Simulation summary

Within DFT-PBEsol, a neutral yttrium antisite on the indium site in orthorhombic InY$_3$N$_4$ (Pmmm) (vs. pure elements, 32 atoms/cell) is found to have an E$_{form}$ of -4.08 eV.
A neutral cobalt antisite on the silicon site in CaF2-type cobalt disilicide (48-atom supercell, Si-rich conditions) was studied in DFT-PBE, where its E$_{form}$ equals 2.45 eV.
A neutral missing phosphorus atom in orthorhombic AlGaNP (Pmm2) (vs. pure elements, 32 atoms/cell) was studied in PET-OMat-S (machine-learned potential), where its E$_{form}$ equals 1.27 eV.
Within PBE+D3(BJ), a neutral zinc antisite on the tellurium site (site 1 of 3) in monoclinic Zn$_5$MgS$_3$Te$_3$ (Pm) (vs. pure elements, 24 atoms/cell) (remark: doubtful: it includes the strain energy of another functional's geometry) is found to have an E$_{form}$ of 3.98 eV.
A neutral germanium antisite on the silicon site in monoclinic ordered Ge$_{0.5}$Si$_{0.5}$O$_2$ (P2$_1$) (vs. pure elements, 24 atoms/cell) was studied in PBE+D3(BJ) (remark: doubtful: it includes the strain energy of another functional's geometry), where its E$_{form}$ equals 3.80 eV.
A neutral Ag vacancy in SrAg2 (Imma) (24-atom cell, Sr-rich) was studied in PET-MAD-S 1.6 (machine-learned potential), where its E$_{form}$ equals 0.34 eV.
Within DFT-PBEsol, a neutral Pb-on-Ti antisite (5-fold site) in Pb3ZrTi2O9 (Cm) (30-atom cell, from the pure elements) is found to have an E$_{form}$ of 7.65 eV.
A neutral C vacancy in Ti2HfCN2 (Imm2) (30-atom cell, from the pure elements) was studied in DFT-PBEsol, where its E$_{form}$ equals 1.29 eV.